At the DD-PBE0 on HSE06 geometries level, O-site N paired with O-site N in monoclinic O2Zr [No. 14] (charge +2, spin 1, on the O site with 3 Zr at a mean 2.09 Å and the O site with 3 Zr at a mean 2.09 Å, about C1 symmetry, nucleus: Zr with 6 O at 2.07 to 2.26 Å and 1 N at 2.28 Å, 2.28 Å from the atom with the most spin) (remark: the ground state is unsure; the isotropic part is numerically unsure by about 3 MHz; the isotropic part lacks core polarization) shows an isotropic ⁹¹Zr HFCC of -20.7 MHz.